{"formula": "VSi2", "sg": "P6_222", "case": "stoichiometric crystal", "xc": "PBEsol + transition-state theory with r²SCAN vibrations", "remark": "the same calculation in r2SCAN missed its lab check on diffusion in compounds; leaves out a mechanism that could be faster; a lower path may exist", "activation energy for net-transport (non-tracer) diffusion of V along the c axis at 300 °C [eV]": 6.91, "log10 D_V (cm²/s) at 100 °C, ∥ c, net transport, not tracer": -91.4, "log10 D_V (cm²/s) at 300 °C, ∥ c, net transport, not tracer": -58.8, "log10 D_V (cm²/s) at 400 °C, ∥ c, net transport, not tracer": -49.8}